Simulation summary

With r²SCAN, we obtain for SnSi₂O₆ (C2, No. 5) a theoretical gap's slope with the logarithm of the volume of -0.87 eV, a gap's slope with pressure of 27.0 meV per GPa and a theoretical least direct gap's slope with the logarithm of the volume of -1.26 eV.